DFT-r2SCAN gives a (010)-oriented ZrAuInTe3 surface in #11 (4.1 Å film) a computed direct gap E_g,dir of 1.341 eV.
DFT-HSE06 gives a (11-20)-oriented LuLi2KSb2 surface in #164 (6.9 Å film) a computed direct gap E_g,dir of 1.528 eV.
DFT (LDA) predicts that a (001)-oriented InMgBr3 surface in #62 (22.7 Å film) has a computed direct gap E_g,dir of 2.366 eV.
HLE17 predicts that a (101) thin film of RbIF (about 8 Å thick (on the ordered crystal's own axes)) has a computed direct gap E_g,dir of 2.027 eV.
HSEsol predicts that a (11-20)-oriented B4 MgS surface (10.1 Å film) has a computed direct gap E_g,dir of 4.421 eV.
HSE06+D3 gives a sheet of HfZrSnS6 in R3 (1 layer) a computed direct gap E_g,dir of 2.087 eV.
MS-B86bl gives a freestanding sheet of Sb6S4Te5 in #12 (1 layer) a computed direct gap E_g,dir of 0.915 eV.
DFT-r2SCAN predicts that a (11-20)-oriented SrHOI surface in #186 (4.2 Å film) has a computed direct gap E_g,dir of 4.642 eV.
HISS gives a (100)-oriented AuNiBaP surface in #129 (3.9 Å film) a computed direct gap E_g,dir of 0.905 eV.
DFT-PBEsol predicts that a (010)-oriented InHg2AgS4 surface in #8 (8.2 Å film) has a computed direct gap E_g,dir of 1.102 eV.
DFT-r2SCAN predicts that a (11-20)-oriented NiSrTeO6 surface in #149 (7.5 Å film) (remark: doubtful: the cells may be in different spin or electronic states, so their differences needn't come from the stated change) has a computed direct gap E_g,dir of 0.439 eV.
rVV10 gives Ga2TeS in #186 a computed direct gap E_g,dir of 0.591 eV.